intermetallic Sr2InBi5 [Cmmm] by BLYP -> D(E) averaged from about 0.2 eV below to about 0.2 eV above EF 0.693 states/eV per atom, E − E(I4/mmm) 9.55 meV/atom